DFT results

CH<sub>3</sub>OH* → CH<sub>2</sub>OH* + H* on Mo(110) precovered with 6.2 I/nm², 1.12 nm² cell
functional: r2SCAN+rVV10//rev-vdW-DF2
remark: the same calculation in rev-vdW-DF2 missed its lab check on clean surfaces' barriers
activation energy (E<sub>a</sub>) relative to the adsorbed reactant state: 1.13 eV
reverse activation energy relative to the separately adsorbed products: 1.09 eV
transition-state energy relative to the gas-phase reactant: 0.52 eV
difference in gas-referenced transition-state energy between the covered and clean surfaces (covered − clean): 0.77 eV

reaction Ir(MeCp)(cod)* → Ir(cyclo[CCH2CH2CHCHCH2CH2CH])(MeCp)* + H* on Ir(211) precovered with 7.7 NH per nm², 1.82 nm² cell, cod: 1,5-cyclooctadiene
functional: r2SCAN+rVV10//rev-vdW-DF2
remark: the same calculation in rev-vdW-DF2 missed its lab check on clean surfaces' barriers; DFT didn't follow the whole path
activation energy (E<sub>a</sub>) relative to the adsorbed reactant state: 0.37 eV

reaction Ru(C2H5)Cp(CO)2* → Ru(CH3CH)Cp(CO)2* + H* on Ru(10-15) precovered with 1.8 (Cp) per nm², 1.69 nm² cell
functional: optB88-vdW//rev-vdW-DF2
remark: the same calculation in rev-vdW-DF2 missed its lab check on clean surfaces' barriers; the barrier may be far too high, as the path may not begin at the reactant's lowest pose
activation energy (E<sub>a</sub>) relative to the adsorbed reactant state: 0.55 eV
transition-state energy relative to the gas-phase reactant: -2.64 eV

the reaction Rh(EtCp)(cod)* → Rh(cyclo[C(CHCH3)CHCHCHCH])(cod)* + H* on Rh(100), cod: 1,5-cyclooctadiene
functional: optB88-vdW//rev-vdW-DF2
remark: the same calculation in rev-vdW-DF2 missed its lab check; an adsorbed state has a lower form, perhaps behind a barrier
activation energy (E<sub>a</sub>) relative to the adsorbed reactant state: 0.33 eV